Computed values

beta2-Na2ThF6 | r²SCAN | shear modulus 29.2 GPa | Young's modulus 75 GPa
tetragonal NaBO2 (I-42d, no. 122) | r²SCAN | shear modulus 98 GPa | Young's modulus 244 GPa
Ni2B6O11 (C2) | r2SCAN+U | shear modulus 142.5 GPa | Young's modulus 345 GPa
tetragonal Cs3HgBr5 (I4/mcm, no. 140) | r2SCAN+rVV10 | shear modulus 7 GPa | Young's modulus 18 GPa
monoclinic EuSiN2 (P21/c, no. 14) | r²SCAN | shear modulus 38 GPa | Young's modulus 101 GPa
orthorhombic Sc2MgAu4Ga2 (Amm2, no. 38) | r²SCAN | shear modulus 32 GPa | Young's modulus 86 GPa
cubic WRe2Al (Fm-3m, no. 225) | r²SCAN | shear modulus 135 GPa | Young's modulus 354 GPa
orthorhombic WIrSi (Pnma, no. 62) | r²SCAN | shear modulus 110 GPa | Young's modulus 292 GPa
monoclinic Ni3HfB2O8 (P21/c, no. 14) | r2SCAN+U | shear modulus 94.6 GPa | Young's modulus 241 GPa
tetragonal Ba2Cu3O4Cl2 (I4/mmm, no. 139) | r2SCAN+rVV10 | shear modulus 27 GPa | Young's modulus 69 GPa
Mg2In4GaSn (P4/mmm) | GGA-PBE | shear modulus 8 GPa | Young's modulus 21 GPa
hexagonal SrNi2Ge (P63/mmc, no. 194) | r²SCAN | shear modulus 36 GPa | Young's modulus 94 GPa
trigonal LiAlSiC2 (P3m1, no. 156) | r²SCAN | shear modulus 83 GPa | Young's modulus 199 GPa
BaNiC2 (P4/mmm) | r²SCAN | shear modulus 24 GPa | Young's modulus 63 GPa
orthorhombic Re2P (Pnma, no. 62), non-spin-polarized | r²SCAN | shear modulus 197 GPa | Young's modulus 489 GPa
TiCuBe (Imma) | r²SCAN | shear modulus 84 GPa | Young's modulus 210 GPa